Simulation summary

Task: estimate the r2SCAN result for cubic KLaO6Sn2 in Fm-3m.
Answer: Poisson's ratio νH in the Hill approximation 0.258, longitudinal acoustic velocity (polycrystalline average) 6.934 km s⁻¹, S-wave velocity of the polycrystalline material 3.963 km s⁻¹ and Debye temperature from elastic wave velocities 553.4 K

Task: estimate the r2SCAN result for AlN in Fm-3m.
Answer: Poisson's ratio νH in the Hill approximation 0.162, longitudinal acoustic velocity (polycrystalline average) 12.06 km s⁻¹, S-wave velocity of the polycrystalline material 7.660 km s⁻¹ and Debye temperature from elastic wave velocities 1243 K
Measurements on AlN (P63mc) find a Poisson's ratio of 0.24 (ceramic, 298 K, hot-pressed), a longitudinal speed of sound of 10400 m/s (single crystal, thickness extensional mode) and a transverse speed of sound of 6360 m/s. Measurements on AlN (wurtzite, P63mc) find a Debye temperature of 950 K (0 K, calorimetric).